DFT results

TASK on r2SCAN geometries run on Ga_Zn-doped MgZnO2 (Pmc2_1, 3.12% of Zn sites, 6.6×10^20 cm^-3), ordered-alloy model without spin-orbit coupling, periodic arrangement of neutral dopant atoms, undoped bulk r2SCAN cell dimensions (remark: the same calculation in HSE06 missed its lab check) finished: m_opt,a of the pristine host under rigid-band electron doping to the same carrier concentration = 0.446 mₑ, optical effective mass along b of the undoped host in the rigid-band approximation at the same electron concentration = 0.473 mₑ, electron optical mass parallel to c for the rigid-band host at equal carrier concentration = 0.458 mₑ
r2SCAN+rVV10 run on Ti-substituted Hf0.5Zr0.5O2 with the tetragonal P42/nmc structure and an Ti cation fraction of 12.5%, in-plane cell vectors of the polar phase's (111) plane scaled by +2% biaxial strain, own orientation of lowest energy, one special quasi-random Hf14Zr14Ti4O64 cell (remark: not checked against measurements; the tetragonal cell is distorted, and is tetragonal only on average) finished: average ion-clamped dielectric constant ε∞ = 5.01
GGA-PBEsol run on diffusion of O along the Ir(111)–TaN(0001) coincidence boundary, with Ta-terminated WC-type TaN, 16:13 surface unit cells, twist angle 13.9°, in-plane strain in TaN of 2.7% and 2.7% (remark: the same calculation in r2SCAN missed its lab check; an idealized interface) finished: substitutional O energy relative to the most stable O site there = 1.44 eV, interstitial O energy relative to the most stable O site there = 0.00 eV
LDA on r2SCAN+rVV10 geometries run on parallel-plate capacitor of wurtzite-type AlN(0001) with both Pt(111) plates grounded, 8 cation planes thick, fcc Pt strained to fit the film, abrupt single-domain model, with 1/3 N added for each outermost cation at its top interface (remark: not checked against measurements; an electrode reconstructed) finished: difference in electron barrier height averaged over both contacts (upward minus downward polarisation) = 0.20 eV, excess energy of the P↑ state over the P↓ state = 0.10 J/m²
RPBE run on cubic rhodium metal [Fm-3m], compressed along the [110] axis, cell otherwise free to relax finished: true compressive stress at 0.8% compression = 3.16 GPa, true compressive stress at 2% compression = 8.43 GPa, true compressive stress at 4% compression = 18.6 GPa, true compressive stress at 6% compression = 30.7 GPa, true compressive stress at 8% compression = 44.6 GPa, true compressive stress at 10% compression = 60.2 GPa
PBEsol ΔSCF on r2SCAN+rVV10 geometries run on hydroxylated (001) face of monoclinic-phase HfO2 bearing 7.6 bridging OH groups per square nanometer, C atom (in C4H13HfN2O; bonded to 3 H and N; one of 4 alike) of the adsorbed product of the step O-Hf(NMe2)3* + H2O → O-Hf(NMe2)2(OH)* + HNMe2 (earlier: Hf(NMe2)4 binds at O-H and loses NMe2 as HNMe2), surface concentration Γ = 0.95 nm⁻² (remark: its lab check passed, but had no case like this; the product may have lower forms) finished: C 1s core-level binding energy (CLBE, from the surface's pre-adsorption vacuum level, aligned to one measured peak) = 290.51 eV
transition-state theory with Eckart tunneling on PBE0-D3(BJ)//ωB97X-D3(BJ) run on the gas-phase protolysis Si(CH3)4 + CH3SH → Si(CH3)3(SCH3) + CH4 (remark: the same calculation in ωB97M-V missed its lab check on rates) finished: log10 k at 100 °C (high-pressure limit, k in cm³ molecule⁻¹ s⁻¹) = -43.1, log10 k at 200 °C (high-pressure limit, k in cm³ molecule⁻¹ s⁻¹) = -37.0, log10 k at 300 °C (high-pressure limit, k in cm³ molecule⁻¹ s⁻¹) = -33.0, log10 k at 400 °C (high-pressure limit, k in cm³ molecule⁻¹ s⁻¹) = -30.1
r2SCAN+rVV10//rev-vdW-DF2 run on CH3CH(CH2)N/CoSi2(110) with mixed Co/Si termination (remark: the same calculation in rev-vdW-DF2 missed its lab check) finished: E_form (ref. CH4(g), NH3(g), H2(g)) = 1.79 eV
HSE06 run on beta-Si3N4 [P63/m], Hg on Si's site, charge -1, spin 1/2, about Cs symmetry, nucleus: N with 3 Si at 1.73 to 1.74 Å, 2.58 Å from the atom with the most spin finished: nitrogen-14 hyperfine interaction tensor eigenvalue closest to zero = 5.06 MHz, ¹⁴N A-tensor eigenvalue of intermediate magnitude = 5.19 MHz, A(¹⁴N) principal value (largest in magnitude) = 18.2 MHz, core polarisation term of the ¹⁴N isotropic HFCC = -4.18 MHz
harmonic transition-state theory on optB88-vdW//rev-vdW-DF2 run on the reaction RuH2(PF3)4* + H* → RuH(PF3)4* + H2* on Al-terminated RuAl(100) precovered with 13.6 H per nm², 1.61 nm² cell (remark: the same calculation in rev-vdW-DF2 missed its lab check on clean surfaces' barriers; an adsorbed state may be short-lived; it may split as it lands; may be too fast, as any rise to the separated fragments isn't counted) finished: 200 °C forward rate constant per site at unit coverages, log10(k/s⁻¹) = 10.3, 300 °C forward rate constant per site at unit coverages, log10(k/s⁻¹) = 10.7, 400 °C forward rate constant per site at unit coverages, log10(k/s⁻¹) = 11.0
r²SCAN run on non-crystalline In–Ga–Zn oxide with [In]:[Ga]:[Zn] = 1:1:2, O atom (bonded to 2 In and 1 Ga; to 2 In, 1 Ga and 1 Zn without the defect; 3.42 Å from the defect) at interstitial H (charge -1; as a hydroxyl; nearest metals Ga at 2.3 Å, Zn at 2.5 Å, Ga at 2.5 Å, Ga at 2.8 Å and Zn at 3.0 Å) (remark: not checked against measurements; a learned potential made the glass; metals trap two of the electrons, and in HSE06 such forms are almost never as stable as charge +1; includes a lasting rearrangement of the glass; without the cell's charged background, about 0.2 eV higher per unit of positive charge; with the core hole its sign may differ) finished: initial-state O 1s core-level binding energy shift relative to the O average in the defect-free film = -0.06 eV, O 1s BE shift (initial state only, same atom, defective minus pristine) = -0.94 eV
optB88-vdW//rev-vdW-DF2 run on the reaction Ti(N(CH3)2)4* → Ti(CH3NCH2)(N(CH3)2)3* + H* on Si-terminated C54-TiSi2(111) precovered with 3.9 N(CH3)2 per nm², 1.82 nm² cell (remark: the same calculation in rev-vdW-DF2 missed its lab check on clean surfaces' barriers; the search may have missed a lower arrangement of the layer; it binds differently on the clean surface) finished: ETS(covered) − ETS(clean), both relative to the gas phase = 1.45 eV
RPBE on rescaled r2SCAN geometries run on hexagonal ruthenium metal [P63/mmc], O_i–S_Ru defect pair, 96-atom host supercell, defects separated by 2.11 Å, no host atom adjacent to both, 3 ruthenium atoms next to the oxygen (remark: not checked against measurements; the interaction reaches far, so further shells and periodic images may matter) finished: binding energy Eb (positive values indicate an attractive interaction) = 1.217 eV
rev-vdW-DF2 run on a 6-atom Pt cluster on bare rutile TiO2(110), lowest form found, unreacted with the surface (remark: the same calculation in r2SCAN+rVV10 missed its lab check; the program warned about an electronic state; depends on the slab's thickness) finished: per-atom atomization energy of the supported cluster, to free atoms and the bare surface = 4.23 eV
r²SCAN run on B-doped Σ7 (111) twist grain boundary in fcc Cu, interstitial site, solute coverage 2.58 atoms/nm² (remark: the solute changed the boundary's structure) finished: minimum B-Cu distance = 1.97 Å, Bader partial charge on the B solute = -0.22 e, normal expansion relative to the clean grain boundary = 0.12 Å
r²SCAN run on corundum (aluminum oxide), point defect Co(Al), total spin moment of 2 μB in the 0 charge state and 3 μB in the -1 charge state, with a metastable structure in the 0 charge state (remark: a lower electronic state was found; such barriers missed their lab check, and real ones can be far lower) finished: Marcus barrier for hole capture in charge state -1 = 0.24 eV
RPBE//r2SCAN+rVV10 run on otherwise H-covered germanium(001)-2×1, strained by −1.5% in-plane, reaction Cl* + H* → HCl(g) (recombinative desorption) at neighbouring atoms of two dimers in one row (Ge-Cl and Ge-H), A = 2.48 nm² per surface cell (remark: not checked against measurements) finished: reaction energy including product desorption = 1.64 eV, energy of reaction to the adsorbed products (desorption not included) = 1.91 eV, energy required to desorb the gaseous product = -0.27 eV
r2SCAN on HSE06 geometries run on monoclinic zirconium dioxide [P21/c], Ge(Zr)-Ge(Zr), charge +1, spin 1/2, about Ci symmetry, nucleus: Zr with 7 O at 2.02 to 2.72 Å, 2.72 Å from the atom with the most spin, mean of 2 alike (remark: the isotropic part lacks core polarization; in a test radical the isotropic part was over 25% off the all-electron value) finished: ⁹¹Zr dipolar hyperfine term T (A∥ = a_iso + 2T) = -0.21 MHz
PBEsol + Kubo-Greenwood run on cubic nickel monoaluminide [Pm-3m], S randomly substituted for Al, 2.8 defects per 100 lattice sites, i.e. 6% of the Al sublattice, static lattice, directionally averaged finished: ρ0 = 22.3 uOhm cm, residual electrical resistivity normalized by defect concentration = 7.9 μΩ cm per % of sites
HSE06 on r2SCAN+rVV10 geometries run on wurtzite GaN containing 33.3 at.% gadolinium relative to total cations, (0001)-oriented film at -1% biaxial strain, single Ga32Gd16N48 special quasirandom structure, lowest unconstrained polarization-switching path found for 48 formula units (remark: 4f levels left out) finished: calculated energy band gap (at the transition state) = 2.65 eV
r2SCAN+rVV10 on rescaled PBEsol geometries run on cubic cobalt [Fm-3m], (11 -1 1) face, unreconstructed (100) vicinal (remark: not checked against measurements) finished: WF = 4.44 eV
LAK run on Al_Hf in a stack of (010)-oriented m-HfO2 between (001)-oriented TiN electrodes with an O excess of 7.5 nm⁻², distance to the outermost electrode plane 8.5 Å, interface 1, in HfO2 (monoclinic), coordination 7 O, sheet density 9.4×10¹³ cm⁻² (remark: one site in one model; not checked against measurements) finished: formation energy with EF pinned to the electrode's Fermi level, against fcc Al and hcp Hf = 2.74 eV
RPBE ΔSCF on r2SCAN+rVV10 geometries run on bare TiN(100) surface, C atom (in C2H6Al; bonded to 3 H and Al; one of 2 alike) of the adsorbed product of the step AlMe3 → AlMe2* + Me*, surface concentration Γ = 0.86 nm⁻² (remark: not checked against measurements; the program warned about the relaxation's electronic state; the product may have lower forms) finished: C 1s CLS (reference: C bonded to 3 H and Al in TMAl gas, WF of the adsorbate-free surface added) = -2.61 eV
transition-state theory on HSE06-D3(BJ)//r2SCAN+rVV10 run on 4H-SiC(0001) with one OH on each top Si atom, reaction O-H* + SiH3(NiPr2) → O-SiH3* + HNiPr2 (first ligand exchange), A = 0.98 nm² per surface cell (remark: r2SCAN+rVV10 missed its lab check on barriers; a higher saddle may lie on the way; a lower path may exist; on the hexagonally stacked one of this polytype's two terraces) finished: log10 k_ads→TS (k in s⁻¹) at 100 °C = 4.3, log10 k_ads→TS (k in s⁻¹) at 200 °C = 6.0, log10 k_ads→TS (k in s⁻¹) at 300 °C = 7.1, log10 k_ads→TS (k in s⁻¹) at 400 °C = 7.9